At the G0W0@ωB97X-D3(BJ)//ωB97X-D3(BJ) level, gaseous IrBr2 (name: iridium dibromide) (remark: not checked against measurements) shows an ionization energy of occupied level 13, counted from the highest, degenerate levels grouped of 24.3 eV and an ionization energy of occupied level 14, counted from the highest, degenerate levels grouped of 24.8 eV.
According to G0W0@ωB97X-D3(BJ)//ωB97X-D3(BJ), gaseous WCl2(OH) (name: dichloro(hydroxo)tungsten) (remark: not checked against measurements) has an ionization energy of occupied level 13, counted from the highest, degenerate levels grouped of 14.2 eV, an ionization energy of occupied level 14, counted from the highest, degenerate levels grouped of 17.8 eV, an ionization energy of occupied level 15, counted from the highest, degenerate levels grouped of 24.7 eV and an ionization energy of occupied level 16, counted from the highest, degenerate levels grouped of 31.4 eV.